Calculated properties

Mo₂TaS₅Se (P3m1) was studied in r²SCAN+D3(BJ), where its density equals 6.045 g/cm³, its mean distance to the nearest neighbour equals 2.437 Å, its lattice constant a equals 3.245 Å, its lattice constant c equals 18.44 Å and its mean distance from the Ta site to its 6 nearest neighbours equals 2.448 Å. Within r²SCAN, Cu₂BeSiTe₄ (I4̄) is found to have a density of 5.593 g/cm³, a mean distance to the nearest neighbour of 2.494 Å, a lattice constant a of 5.892 Å, a lattice constant c of 11.54 Å and a mean distance from the Si site to its 4 nearest neighbours of 2.557 Å. Within r²SCAN, Sr2ZrO4 (Pbam) is found to have a density of 5.232 g/cm³, a mean distance to the nearest neighbour of 2.220 Å, a lattice constant a of 6.052 Å, a lattice constant b of 10.25 Å, a lattice constant c of 3.381 Å and a mean distance from the Zr site to its 6 nearest neighbours of 2.145 Å. Within r²SCAN, Ta₂Mg₃CaN₆ (P1) is found to have a density of 5.533 g/cm³, a mean distance to the nearest neighbour of 1.995 Å, a lattice constant a of 5.299 Å, a lattice constant b of 6.018 Å, a lattice constant c of 6.028 Å and a mean distance from the Ta site to its 4 nearest neighbours of 1.947 Å. Zn₄N₂BrI (R3̄m) was studied in r²SCAN, where its density equals 6.605 g/cm³, its mean distance to the nearest neighbour equals 2.364 Å, its lattice constant a equals 3.410 Å, its lattice constant c equals 37.17 Å and its mean distance from the Zn site to its 3 nearest neighbours equals 2.177 Å. BiHf₄Zn₄Sb₃ (I4mm) was studied in r²SCAN, where its density equals 10.05 g/cm³, its mean distance to the nearest neighbour equals 2.791 Å, its lattice constant a equals 6.111 Å, its lattice constant c equals 13.72 Å, its mean distance from Bi to its 9 nearest neighbours equals 3.036 Å and its mean distance from Sb to its 9 nearest neighbours equals 3.006 Å. Within rVV10, TiCu₂Br₆ (R3̄) is found to have a density of 4.648 g/cm³, a mean distance to the nearest neighbour of 2.405 Å, a lattice constant a of 6.620 Å, a lattice constant c of 18.48 Å and a mean distance from the Ti site to its 6 nearest neighbours of 2.563 Å. Within r²SCAN, AlIn₃NAs₃ (Cm) is found to have a density of 5.444 g/cm³, a mean distance to the nearest neighbour of 2.308 Å, a lattice constant a of 13.38 Å, a lattice constant b of 4.058 Å, a lattice constant c of 6.962 Å and a β of the conventional cell of 99.85 °. Within r²SCAN, Ta3Nb2Bi (Cmmm) is found to have a density of 13.68 g/cm³, a mean distance to the nearest neighbour of 2.858 Å, a lattice constant a of 4.642 Å, a lattice constant b of 13.78 Å, a lattice constant c of 3.559 Å and a mean distance from Nb to its 8 nearest neighbours of 2.890 Å. HgCaF₄ (P4/mmm) was studied in r²SCAN, where its density equals 6.276 g/cm³, its mean distance to the nearest neighbour equals 2.373 Å, its mean distance from Ca to its 8 nearest neighbours equals 2.366 Å and its mean distance from Hg to its 8 nearest neighbours equals 2.409 Å. Within GGA-PBEsol, TaK₃O₈ (I4̄2m) is found to have a density of 3.936 g/cm³, a mean distance to the nearest neighbour of 1.840 Å, a lattice constant a of 6.796 Å, a lattice constant c of 7.788 Å and a mean distance from the K site to its first shell of neighbours of 2.913 Å. In the lab, it shows a = 6.79, c = 7.9 Å (K3CrO8 type). GaInCu₂Ti₂ (P6̄m2) was studied in r²SCAN, where its density equals 7.302 g/cm³, its mean distance to the nearest neighbour equals 2.584 Å, its lattice constant a equals 4.318 Å, its lattice constant c equals 5.738 Å and its mean distance from the Cu site to its 11 nearest neighbours equals 2.771 Å. Within HSE06, Fe₄AsP₃Te₄ (P1) is found to have a density of 7.515 g/cm³, a mean distance to the nearest neighbour of 2.328 Å, a lattice constant a of 5.979 Å, a lattice constant b of 6.036 Å, a lattice constant c of 6.036 Å and a mean distance from P to its 3 nearest neighbours of 2.233 Å. Au₄Ca₄AsP₃ (Fmm2) was studied in r²SCAN, where its density equals 7.205 g/cm³, its mean distance to the nearest neighbour equals 2.677 Å, its lattice constant a equals 8.225 Å, its lattice constant b equals 8.500 Å, its lattice constant c equals 14.72 Å and its mean distance from As to its 3 nearest neighbours equals 2.547 Å. Within HSE06, AuSrO₂ (C2/m) is found to have a density of 8.261 g/cm³, a mean distance to the nearest neighbour of 2.157 Å, a lattice constant a of 7.086 Å, a lattice constant b of 9.871 Å, a lattice constant c of 3.639 Å and a β of the conventional cell of 90.04 °. Within r²SCAN, Pt₃W₂Nb (P4/mmm) is found to have a density of 18.61 g/cm³, a mean distance to the nearest neighbour of 2.744 Å, a lattice constant a of 2.744 Å, a lattice constant c of 12.40 Å and a mean distance from the Pt site to its 12 nearest neighbours of 2.804 Å.